Calculated properties

NiMg4O5 (#87); r2SCAN meta-GGA; ΔE_f: -2.62 eV per atom
CoGeNS2 (Pmm2); r2SCAN+rVV10; ΔE_f: -0.27 eV per atom
CaGeO4 (#2); r2SCAN meta-GGA; ΔE_f: -2.04 eV per atom
ThFeCH (#131); r2SCAN meta-GGA; ΔE_f: -0.35 eV per atom
Zr3SrCS5 (#55); r2SCAN meta-GGA; ΔE_f: -1.76 eV per atom
WP2Se7 (C2); r2SCAN+rVV10; ΔE_f: -0.18 eV per atom
VAgLi2O4 (#31); HSEsol; ΔE_f: -2.03 eV per atom
spherocobaltite (CoCO3); r2SCAN meta-GGA; ΔE_f: -1.38 eV per atom; vs observed: formation enthalpy = -172.39 kcal/mol (298 K)
MnTl2F6 (#216); r2SCAN meta-GGA; ΔE_f: -2.31 eV per atom
Sr5C2Te (#8); r2SCAN meta-GGA; ΔE_f: -0.54 eV per atom
Ga3MoZr (#7); DFT (PBEsol); ΔE_f: -0.35 eV per atom
NiCr2GeO6 (R3); r2SCAN+U; ΔE_f: -2.01 eV per atom